Simulation summary

compound, space group, theory, remark, E_f [eV/atom]
BaY2O4, Fd-3m, vdW-DF-cx, doubtful: it includes the strain energy of another functional's geometry, -3.55
Co2Cu5Ni, P2/m, r2SCAN meta-GGA, -, 0.07
NaLi2P, R3m, PET-OMat-S (machine-learned potential), -, -0.55
ZnGa2O4, Imma, r2SCAN meta-GGA, -, -1.95
Pd7Zn, I4/mmm, r2SCAN meta-GGA, -, -0.19
antiperovskite Mg3NBi, -, PET-OMAD-S (machine-learned potential), -, -0.58
Ti7Au, P4/mmm, PET-OMAD-S (machine-learned potential), doubtful: it relaxed to a cell whose proportions differ from the given one's by over 8%, -0.12
CoCu5, P4/mmm, vdW-DF-C09, doubtful: it includes the strain energy of another functional's geometry, 0.07
ZrAg2In4, P4/mmm, r2SCAN meta-GGA, -, -0.19
Sc3C2, R-3m, DFT (PBEsol), -, -0.49
HfNb2AlC4, Pmmm, DFT-LDA, doubtful: it includes the strain energy of another functional's geometry, -0.45
In3PAsSb, Cm, DFT (PBEsol), -, -0.14